Simulation summary

Calculations on a (10-10)-oriented surface of Co<sub>3</sub>Si<sub>2</sub> (space group P-3m1, #164) (9.7 Å film) with PET-OMat-S (machine-learned potential) yield a surface energy per unit area of 2.70 J m⁻².
Calculations on a (11-20)-oriented surface of ordered Ba<sub>0.8</sub>Ca<sub>0.2</sub>Te (space group R-3m, #166) (4.8 Å film) with PET-OMat-S (machine-learned potential) yield a surface energy per unit area of 0.38 J m⁻².